Calculated properties

According to RPBE//rev-vdW-DF2, the reaction HCOOH* → HCO* + OH* on Ru(0001) precovered with 1.9 (EtCp) per nm² (1.59 nm² cell) (remark: not checked against measurements; an adsorbed state may be short-lived) has an energy of reaction with all species adsorbed separately of 0.26 eV.